First-principles data

A neutral copper antisite on the scandium site in ScNi4Cu in F-43m, No. 216 (24-atom simulation cell) was studied in LDA, where its N(E) within ~0.4 eV of E_F equals 0.986 states/eV per atom.
Within r²SCAN+rVV10, ScHfIr2 in P4/mmm, No. 123 (remark: doubtful) is found to have a N(E) within ~0.4 eV of E_F of 0.448 states/eV per atom.
Pt2CuZn in P4/mmm was studied in BLYP, where its N(E) within ~0.4 eV of E_F equals 0.517 states/eV per atom.
Within PBEsol, Hf2Ta3V2C7 in R3m is found to have a N(E) within ~0.4 eV of E_F of 0.352 states/eV per atom, a Voigt–Reuss–Hill shear modulus of 207.5 GPa, an isotropic Young's modulus in the Voigt–Reuss–Hill (VRH) scheme of 507.2 GPa, an elastic constant C11 of 566.8 GPa, an elastic constant C12 of 146.5 GPa and an elastic constant C13 of 196.6 GPa.
TiNiAg in I4mm was studied in r²SCAN+rVV10, where its N(E) within ~0.4 eV of E_F equals 0.434 states/eV per atom.
A neutral Ge-on-Si antisite in La2Rh4Ge3Si in P-4m2 (40-atom cell) was studied in HSE06, where its N(E) within ~0.4 eV of E_F equals 0.458 states/eV per atom.
A neutral Au-on-Ni antisite in Ni4AuS8 in F-43m (26-atom cell) was studied in MS1, where its N(E) within ~0.4 eV of E_F equals 0.510 states/eV per atom.
Hf3Zn2In in P4/mmm, No. 123 was studied in r²SCAN, where its N(E) within ~0.4 eV of E_F equals 0.739 states/eV per atom, its Voigt–Reuss–Hill shear modulus equals 47.86 GPa, its isotropic Young's modulus in the Voigt–Reuss–Hill (VRH) scheme equals 125.8 GPa, its elastic constant C11 equals 156.4 GPa, its elastic constant C12 equals 86.85 GPa and its elastic constant C13 equals 95.37 GPa.
A neutral missing gallium atom in Sc3RuRh2Ga3 in P-62m, No. 189 (27-atom simulation cell) was studied in r²SCAN, where its N(E) within ~0.4 eV of E_F equals 0.651 states/eV per atom.
Ni6TiSi4 in P-6m2, No. 187 was studied in r²SCAN-L, where its N(E) within ~0.4 eV of E_F equals 0.535 states/eV per atom.
Aluminum on the nickel site in Rh2PtNi in P4/mmm, No. 123 (substituted fraction x = 1/8) was studied in r²SCAN+rVV10, where its N(E) within ~0.4 eV of E_F equals 1.122 states/eV per atom, its spin polarization near the Fermi level equals -31.88 %, its net spin magnetic moment per cell equals 14.96 μB and its largest atomic spin magnetic moment equals 1.003 μB.
A neutral Ru-on-Sc antisite in ScZrRu2 in Fm-3m (32-atom cell) was studied in r²SCAN (remark: doubtful: the average over energy may be far from the value at the Fermi level itself, and can even change the other way), where its N(E) within ~0.4 eV of E_F equals 0.461 states/eV per atom.
Within LDA, silver on the tin site in D019 Ti3Sn (8.33% Ag doping) (remark: doubtful: the average over energy may be far from the value at the Fermi level itself, and can even change the other way) is found to have a N(E) within ~0.4 eV of E_F of 1.169 states/eV per atom.
A neutral La-on-Zn antisite in La4CuZn in P4/mmm (24-atom cell) was studied in r²SCAN+SOC, where its N(E) within ~0.4 eV of E_F equals 1.270 states/eV per atom.
Within r²SCAN, nickel on the copper site in SrCuGe in P4/nmm, No. 129 (substituted fraction x = 1/8) is found to have a N(E) within ~0.4 eV of E_F of 0.531 states/eV per atom.
Antimony on the tantalum site (site 1 of 2) in 4Hb-tantalum disulfide (substituted fraction x = 1/12) was studied in LDA, where its N(E) within ~0.4 eV of E_F equals 0.518 states/eV per atom.
Within optPBE-vdW, a neutral missing gold atom (site 1 of 3) in PdAu3 in Pmm2, No. 25 (32-atom simulation cell) is found to have a N(E) within ~0.4 eV of E_F of 0.392 states/eV per atom.
Zr3CrAl2C2 in P3m1, No. 156 was studied in r²SCAN, where its N(E) within ~0.4 eV of E_F equals 0.383 states/eV per atom, its spin polarization near the Fermi level equals 10.55 % and its largest atomic spin magnetic moment equals 2.168 μB.
Within PBEsol, Hf5ZnSb3 in P6_3/mcm, No. 193 is found to have a N(E) within ~0.4 eV of E_F of 0.468 states/eV per atom.
Arsenic on the silicon site (site 2 of 5) in Ge6Si5C in Pm, No. 6 (substituted fraction x = 1/10) was studied in MS-PBEl, where its N(E) within ~0.4 eV of E_F equals 0.130 states/eV per atom.
Within r²SCAN, a neutral Zn vacancy in RhNiZn2 in P4/mmm (32-atom cell) is found to have a N(E) within ~0.4 eV of E_F of 0.576 states/eV per atom.
Within HSE06, YScCu in P4/nmm, No. 129 is found to have a N(E) within ~0.4 eV of E_F of 0.882 states/eV per atom.
Within v2-sregTM, BaAgO2 in P4/mmm, No. 123 is found to have a N(E) within ~0.4 eV of E_F of 0.187 states/eV per atom.
Within sX-LDA, platinum on the silicon site in nickel disilicide in Fm-3m, No. 225 (substituted fraction x = 1/32) (remark: doubtful) is found to have a N(E) within ~0.4 eV of E_F of 0.216 states/eV per atom.
Substitutional gold in hcp ruthenium (substituted fraction x = 1/36) was studied in HSE12s, where its N(E) within ~0.4 eV of E_F equals 0.608 states/eV per atom.
Lead on the indium site in SrLa2InN in P2/m, No. 10 (substituted fraction x = 1/6) was studied in HSE06, where its N(E) within ~0.4 eV of E_F equals 0.302 states/eV per atom.
Within PBEsol, oxygen on the nitrogen site in Ti4GaN2 in Cmcm, No. 63 (12.5% O doping) is found to have a N(E) within ~0.4 eV of E_F of 0.479 states/eV per atom.
Within r²SCAN, a neutral missing aluminum atom in AlGa in R-3m, No. 166 (biaxial ε_∥ = -1.5% in (0001) ({111} in cubic indices), 32 atoms/cell) (remark: doubtful) is found to have a N(E) within ~0.4 eV of E_F of 0.316 states/eV per atom.
Within r²SCAN, magnesium on the titanium site in TiMn2Ge in Fm-3m, No. 225 (substituted fraction x = 1/8) (remark: doubtful) is found to have a N(E) within ~0.4 eV of E_F of 0.518 states/eV per atom, a spin polarization near the Fermi level of -14.04 %, a net spin magnetic moment per cell of 41.64 μB and a largest atomic spin magnetic moment of 3.375 μB.
A neutral missing antimony atom (6-fold site) in YPd6Sb4 in P-6m2, No. 187 (33-atom simulation cell) was studied in r²SCAN+D3(BJ), where its N(E) within ~0.4 eV of E_F equals 0.458 states/eV per atom.
Within PBEsol, a neutral missing copper atom in Mg4Au3Cu in R-3m, No. 166 (32-atom simulation cell) is found to have a N(E) within ~0.4 eV of E_F of 0.284 states/eV per atom.
Sn substituting for In (next to 6 Ag and 2 In) in Sr3Ag8In3 in C2/m (1 in 6) was studied in HSE12, where its N(E) within ~0.4 eV of E_F equals 0.374 states/eV per atom.